Q: What does rev-vdW-DF2//r2SCAN+rVV10 give for the reaction O-SnMe3* + NH3 → O-SnMe2(NH2)* + CH4 (co-reactant's ligand exchange; following O-H* + SnMe4 → O-SnMe3* + CH4; the grafted Sn is bonded to one O of the surface) on α-cristobalite SiO<sub>2</sub>(101) with a single-silanol surface concentration of 4.9 × 10¹⁴ cm⁻² (periodic cell with a 1.63 nm² cross section) (remark: not checked against measurements)?
A: The reactant E<sub>ad</sub> (negative for exothermic adsorption) is -0.65 eV, the reaction energy with reactants and products at infinite separation is -0.57 eV, the energy of the adsorbed products relative to the separated reactants, prior to desorption is -0.69 eV and the energy required to desorb the gaseous product is 0.12 eV.